Calculated properties

Formula, Theory, Remark, log10 k_fwd (s⁻¹) at 200 °C, log10 k_fwd (s⁻¹) at 300 °C, log10 k_fwd (s⁻¹) at 400 °C, Base-10 logarithm of the per-site reverse rate constant in s⁻¹ at 300 °C and unit coverages
the reaction CHNH* → CNH* + H* on Sc/Si-terminated ScSi(010) (axes c < a < b), harmonic transition-state theory on optB88-vdW//rev-vdW-DF2, the same calculation in rev-vdW-DF2 missed its lab check on barriers, 5.1, 6.5, 7.5, 5.1